Simulation summary

Calculations on BH adsorbed on Ir(211) with rev-vdW-DF2 yield a shortest bond from adsorbate B to surface Ir of 2.22 Å and a B-H bond length within the adsorbate of 1.21 Å.